At the DFT-PBEsol level, BaRhB in P4/nmm, no. 129 shows a ΔH_f of -0.41 eV atom⁻¹.

According to DFT-HSE06, In substituting for Ca in CaAgRhH6 in F-43m, no. 216 (1/8 substitution) (remark: doubtful: it includes the strain energy of another functional's geometry) has a substitution energy of 4.73 eV.

At the PBEsol+D3(BJ) level, the CsKCd2P2 (11-20) surface in P-3m1, no. 164 (6.6 Å thick film) (remark: doubtful: it includes the strain energy of another functional's geometry) shows a surface energy of 0.69 J m-2.

At the r2SCAN+rVV10 level, the (100) surface of HfNb3CN2 in Imm2 (11.0 Å film) shows a density of states N(E) averaged over approximately E_F ± 0.2 eV of 0.466 states/eV per atom.

According to DFT-HSE06, the HfCuZn (11-20) surface in P-6m2, no. 187 (12.8 Å thick film) has a density of states N(E) averaged over approximately E_F ± 0.2 eV of 0.651 states/eV per atom.

According to DFT-r2SCAN, Sb substituting for Sn (site 5 of 5) in Sn5Ge4Si in Cm (4% Sb) has an a-axis lattice constant of 14.28 Å, a cell parameter along the b axis of 4.327 Å, a c lattice constant of 10.57 Å, a mean distance between the dopant and its 4 nearest neighbours of 2.713 Å and a ΔV/V (per-atom volumes) of 0.693 %.

At the optPBE-vdW level, Br substituting for O (4-fold site) in T′-phase La2CuO4 (Br doping level: 12.5%) shows a density of states N(E) averaged over approximately E_F ± 0.4 eV of 0.245 states/eV per atom.

According to PET-OMat-S (machine-learned potential), a neutral Bi-on-Tl antisite defect (site 1 of 2) in LaTl2BiSe4 in P2/m, no. 10 (32-atom supercell, referenced to the pure elements) has a formation energy E_f of 1.55 eV.

At the DFT-PBEsol level, a neutral Ni vacancy in perovskite KNiF3 (40-atom supercell, referenced to the pure elements) (remark: doubtful: two programs disagree under PBEsol) shows a formation energy E_f of 1.74 eV.

At the DFT-PBEsol level, the BaAu2GaGe (100) surface in P4/nmm, no. 129 (9.2 Å thick film) shows a vacuum work function of 3.69 eV.

At the r2SCAN+D3(BJ)-ATM level, the SrPtAuAl5 (100) surface in Imm2, no. 44 (10.3 Å thick film) shows a vacuum work function of 4.16 eV.

At the LDA (VWN) level, Ta5Nb4 in Fmmm shows a density of states N(E) averaged over approximately E_F ± 0.4 eV of 1.385 states/eV per atom.

At the DFT-HSE06 level, a neutral Si vacancy (site 2 of 7) in GeSi5 in C222, no. 21 (48-atom supercell, Si-rich conditions) (remark: doubtful: it includes the strain energy of another functional's geometry) shows a formation energy E_f of 4.29 eV.

At the DFT-HSE06 level, a sheet of Ge2PtS2Te2 shows a theoretical largest energy gap near the Fermi level of 1.451 eV and a theoretical gap between the highest occupied and lowest unoccupied levels of 1.451 eV.

According to HSE12, the SrInP (110) surface in P4/nmm, no. 129 (9.1 Å thick film) has a theoretical energy gap of 0.00 eV.

At the DFT-r2SCAN level, the (110) surface of TiFeCoSn in F-43m (4.2 Å film) (remark: doubtful) shows a magnetization M of 0.65 μ_B/atom.